crystal; symmetry; functional; remark; enthalpy of mixing ΔH_mix from the I-4 end members KZn2GaSe4 and KHg2GaSe4 [meV per atom]
GaHgZnKSe4; I-4; DFT (PBEsol); doubtful: the cell and its end members may not have kept one structure; 0.155